Simulation summary

Compound, System, Method, Remark, Bond dissociation energy at 0 K [eV]
the gas-phase dissociation TeCl(NH2) → Te(NH2) + Cl, -, r2SCAN-D4//ωB97X-D3(BJ), not checked against measurements, 2.78
cleavage of the InH–F bond in gas-phase InHF, -, B2GP-PLYP-D3(BJ)//ωB97X-D3(BJ), not checked against measurements, 3.55
cleavage of the BF–Cl bond in gas-phase BFCl, -, r2SCAN-D4//ωB97X-D3(BJ), not checked against measurements, 3.30
gas-phase dissociation NHEt → C2H5 + NH, parent molecule: ethylaminyl radical, CCSD(T)//ωB97X-D3(BJ), not checked against measurements, 3.29
gas-phase dissociation Mo(PMe3) → Mo + PMe3, -, ωB97M-V//ωB97X-D3(BJ), not checked against measurements; a ground state's spin is unsure, 0.39
gas-phase dissociation CH2(SiMe3)2 → (CH3)3SiCH2Si(CH2)(CH3)2 + H, parent molecule: bis(trimethylsilyl)methane, PBE0-D3(BJ)//ωB97X-D3(BJ), not checked against measurements, 4.16
gas-phase dissociation GaMe2I → GaMe2 + I, -, r2SCAN-D4//ωB97X-D3(BJ), not checked against measurements, 3.42
CF3 + FCO dissociation channel of the isolated CF3COF molecule, parent molecule: trifluoroacetyl fluoride, r2SCAN-D4//ωB97X-D3(BJ), not checked against measurements, 3.56
cleavage of the ZrOBr–Br bond in gas-phase ZrOBr2, -, ωB97M-V//ωB97X-D3(BJ), not checked against measurements, 4.39
gas-phase dissociation Rh(hfac)(C2H4) → Rh(hfac) + C2H4, hfac: hexafluoroacetylacetonato, PBE0-D3(BJ)//ωB97X-D3(BJ), not checked against measurements; a ground state's spin is unsure, 1.85
gas-phase dissociation ZnMe(SMe) → ZnMe + SMe, -, r2SCAN-D4//ωB97X-D3(BJ), not checked against measurements, 3.30
gas-phase dissociation EtCHO → CH3CH2CO + H, parent molecule: propanal, r2SCAN-D4//ωB97X-D3(BJ), not checked against measurements, 3.62